Calculated properties

When Ta3Se8 (space group R-3) is calculated with PBEsol, the density of states within about 0.4 eV of the Fermi energy is 0.476 states/eV per atom. We ran PBEsol on W₃VS₅Se₃ (space group P3m1) (+3% biaxial strain parallel to (0001)) and found that its density of states within about 0.4 eV of the Fermi energy is 0.168 states/eV per atom, its spin polarization around the Fermi energy is -24.64 % and its maximum atom-resolved spin moment is 0.932 Bohr magnetons.